When the product complex of the gas-phase protolysis Sn(N(CH<sub>3</sub>)<sub>2</sub>)4 + HCl → Sn(N(CH<sub>3</sub>)<sub>2</sub>)3Cl + HN(CH<sub>3</sub>)<sub>2</sub> (singlet) is calculated with ωB97X-D3(BJ), the distance between the H and N atoms that become bonded in the reaction is 1.01 Å and the Mayer bond order of the H–N bond formed in the reaction is 0.95.
When the reactant complex of the gas-phase protolysis Cu(iPr-amd) + CH3CH(CH3)OH → Cu(CH3CH(CH3)O) + HiPr-amd (singlet; HiPr-amd: N,N'-diisopropylacetamidine, iPr-amd: N,N'-diisopropylacetamidinate) is calculated with ωB97X-D3(BJ), the distance between the H and N atoms that become bonded in the reaction is 1.59 Å and the Mayer bond order of the H–N bond formed in the reaction is 0.22.
We ran ωB97X-D3(BJ) on the product complex of the gas-phase silylation Ta(N(CH3)2)5 + SiH2Cl2 → Ta(N(CH3)2)4(SiHCl2) + HN(CH3)2 (singlet) and found that its distance between the H and N atoms that become bonded in the reaction is 1.02 Å and its Mayer bond order of the H–N bond formed in the reaction is 0.92.
When the product complex of the gas-phase protolysis Hf(N(CH3)2)3Cp + HCl → Hf(N(CH3)2)2CpCl + HN(CH3)2 (singlet) is calculated with ωB97X-D3(BJ), the distance between the H and N atoms that become bonded in the reaction is 1.02 Å and the Mayer bond order of the H–N bond formed in the reaction is 0.94.